First-principles data

compound & case & functional & remark & ⁶⁷Zn NQCC (C_Q) [MHz] \\
\hline
amorphous InGaZnO$_{4}$ generated with a cooling rate of 3 K/ps & Zn atom (bonded to 5 O at 1.98 to 2.26 Å), quenched sample no. 2, free of defects & r²SCAN with semicore states & such values missed their lab check; a learned potential made the glass & 16.3 \\